{"formula": "model 2 of the amorphous SiO2/amorphous InGaZnO4 heterostructure", "case": "added Mg atom (bonded to 4 O at 1.93 to 2.02 Å; 4.1 Å into the amorphous InGaZnO4 from the interface) at Mg on Ga's site with added H (charge 0; 3.3 Å into the amorphous InGaZnO4 from the interface) in a stack", "xc": "HSE06 ΔSCF", "remark": "atoms' shifts narrowly missed their lab check; one small model of the interface", "core-level Mg 2p binding energy (from the valence band maximum of amorphous InGaZnO4, calibrated to one measured line) [eV]": 47.11}